Calculated properties

crystal & space group & functional & atomic volume [Å³ per atom] \\
\hline
K₂TaNbO₆ & Imm2, orthorhombic & r²SCAN & 12.8 \\